DFT results

| compound | symmetry | system | functional | photon energy at which the absorption coefficient reaches 10 μm⁻¹ [eV] | power reflection coefficient at 589 nm [%] | n at 589 nm | optical extinction coefficient at a wavelength of 589 nm | n at 193 nm | optical extinction coefficient at a wavelength of 193 nm | experiment |
|---|---|---|---|---|---|---|---|---|---|---|
| LiLuH4 | No. 88 | - | r2SCAN | 3.526 | 13.93 | 2.191 | 0.000 | 2.053 | 0.987 | - |
| NaAgC2N2 | No. 166 | - | r2SCAN | 2.971 | 10.55 | 1.962 | 0.000 | 1.717 | 0.408 | - |
| SnGe2SiO8 | No. 81 | - | PBE0-1/3 | 7.211 | 4.845 | 1.565 | 0.000 | 1.794 | 0.000 | - |
| BiF3 | No. 194 | - | AM05 | 5.239 | 12.22 | 2.075 | 0.000 | 2.517 | 1.469 | BiF3 (phase not stated): refractive index = 1.74 (at 589 nm) |
| SbN9 | R-3 | at 2 GPa | r²SCAN+D3(BJ) | 3.679 | 17.66 | 2.450 | 0.000 | 1.663 | 2.056 | - |
| K3Ag3SbAs | No. 160 | at 6 GPa | PBEsol | 1.465 | 49.71 | 4.044 | 2.593 | 1.193 | 1.217 | - |
| HSbSe2 | No. 12 | - | HSE06+D3 | 2.569 | 30.43 | 3.442 | 0.243 | 1.321 | 1.788 | - |
| Bi4Ti3O12 | No. 139 | at 7.5 GPa | PBEsol | 3.186 | 26.20 | 3.097 | 0.000 | 2.550 | 2.186 | Bi4Ti3O12 (phase not stated) at ambient pressure: refractive index = 2.59 (single crystal) |